We ran r2SCAN+D3(BJ) on a Br(Te) center (next to 1 Pt and 2 Sn) in monoclinic SnPtS₂Te₂ in Pm (1 out of 8) and found that its unit cell dimension a is 5.825 angstrom, its lattice constant b is 3.834 angstrom, its c is 6.561 angstrom, its ⟨d⟩ from the doped site to its 3 NNs is 2.876 angstrom and its relative change in mean atomic volume is -0.445 %. When a Si(Ga) center (next to 1 P and 3 Sb) in trigonal Ga₈P₃As₂Sb₃ in P3m1 (1 out of 24) is calculated with r²SCAN, the unit cell dimension a is 4.071 angstrom, the c is 26.75 angstrom, the ⟨d⟩ from the doped site to its 4 NNs is 2.475 angstrom and the relative change in mean atomic volume is 0.038 %.